formula; symmetry; method; remark; ΔEf [eV atom⁻¹]
tetragonal Sc2Ag2Sn; P4/mbm; GGA-PBE; -; -0.36
monoclinic PtPd2NiSi4; Pm; GGA-PBE; doubtful: it includes the strain energy of another functional's geometry; -0.53
rhombohedral ordered Sn0.5Si3Ge1.5C2; R3m; GGA-PBE; -; 0.18
monoclinic Pb4NF4Cl; Cm; PET-MAD-S 1.6 (machine-learned potential); doubtful: it includes the strain energy of another functional's geometry; -1.56